Crystal, Space group, System, Theory, Remark, Result
a-HfO₂ (6.7 OH/nm²), -, "reaction C3H9OSi* + H2O → C3H10OSi + OH* at a full inhibitor layer of (dimethylamino)trimethylsilane (bound by SiMe3(NMe2) + H* → SiC3H9* + C2H7N; 2.5 per nm²), cell footprint 1.19 nm², gas pressure set to 10 Pa", transition-state theory on r²SCAN+rVV10, this method missed its lab check on layers' densities and losses; one patch of a glass that a learned potential made, "250 °C desorption rate constant of the gaseous product, as log10(k/s⁻¹) 11.8; log10 of the reaction probability at 250 °C -4.7"
clean (0001) surface of ruthenium, -, "reaction [C5H14NSi]* + AlCl3 → Cl* + [C5H14NSi]AlCl2* at a full inhibitor layer of (dimethylamino)trimethylsilane (bound by SiMe3(NMe2) → SiC5H14N* + ½ H2; 1.9 per nm²), cell footprint 1.57 nm², gas pressure set to 10 Pa", transition-state theory on optB88-vdW//r²SCAN+rVV10, "not checked against measurements; from a constrained structure, not a true saddle; other bonds change too; with estimated vibrations", "common logarithm of the net per-site reaction rate in s⁻¹ at 150 °C, competition from other reactions ignored -10.6; common logarithm of the net per-site reaction rate in s⁻¹ at 250 °C, competition from other reactions ignored -6.1; common logarithm of the net per-site reaction rate in s⁻¹ at 350 °C, competition from other reactions ignored -4.1"
heavily doped InGaZnO₄ (R3m) in which 3.1×10²¹ hafnium atoms per cm³ replace 25% of the zinc atoms, -, "crystalline, Ga and Zn in distinct layers, ordered neutral dopants, lattice constants fixed at pristine r2SCAN values, SOC neglected", TASK on r²SCAN geometries, not checked against measurements; the valence band edge is ill-defined, shift on doping of the fourth-lowest level into which the valence band edge splits -0.574 eV; spectral weight of the fourth-lowest level into which the valence band edge splits 33 %
diamond cubic Si, "Fd3̄m, No. 227", "In_Si–Hᵢ pair, charge 0, C1 but nearly Cs symmetry, local vibrational mode: the 2nd highest of 2", DFT (r2SCAN), "less sure, as it changed much in a smaller cell", ²⁸Si→³⁰Si isotope shift of the harmonic frequency for one Si atom 1.49 Å from the defect's H -2.7 cm⁻¹
clean (101̄0)-oriented GaN surface, -, "reaction AsH3(g) → AsH2* + H* (dissociative adsorption; AsH2 goes to the Ga atom and H to the N atom) at two bonded surface atoms (bare Ga and bare N), 1.32 nm² surface cell", transition-state theory on rev-vdW-DF2//r²SCAN+rVV10, r2SCAN+rVV10 missed its lab check on barriers; a higher saddle may lie on the way, "log10 of the number of barrier crossings per second per free site from the gas at 1 Torr, 700 °C 2.9; log10 of the number of barrier crossings per second per free site from the gas at 1 Torr, 900 °C 3.0; log10 of the number of barrier crossings per second per free site from the gas at 1 Torr, 1100 °C 3.1; common logarithm of the rate constant in s⁻¹ for the adsorbed reactant to cross the barrier at 700 °C 9.9; common logarithm of the rate constant in s⁻¹ for the adsorbed reactant to cross the barrier at 900 °C 10.4; common logarithm of the rate constant in s⁻¹ for the adsorbed reactant to cross the barrier at 1100 °C 10.8"
hydrolysis of the Si-H bond of Si(GeH₃)₂(SiH₃)-H (SiGe cluster model) in water, -, "associative route in pure H₂O, 3 explicit waters in addition to the reactants", ωB97M-V/SMD//B3LYP-D4, "this method missed its lab check; in ωB97M-V/SMD it lies below a neighboring minimum, so is no barrier from that side", "ΔG_TS1 vs. isolated reactants (Si–O bond making plus 2 H transfers, T = 25 °C) 114.8 kJ mol⁻¹"
rock-salt MgO, -, "point defect Asᵢ, charge state +3", DFT (r2SCAN), -, nearest-neighbor As–O distance (3 O atoms) 1.79 Å; k_stretch(As–O) for the 3 nearest O atoms 18.5 eV/Å²; dNN(As–Mg) 2.22 Å; radial force constant of the shortest As–Mg pair 16.6 eV/Å²
uncharged 180° domain wall in a CuInP2S6-type monolayer of CuInP2Se6, -, "at +4% biaxial strain, started between two rows of mobile ions, two walls per 2 cells", r²SCAN+rVV10, "not checked against measurements; the wall may be at a saddle, and functionals differ widely", DW energy EDW (negative if the striped state is preferred) -9.58 meV/Å; ratio of the peak polar displacement between domain walls to that of the monodomain layer 1.03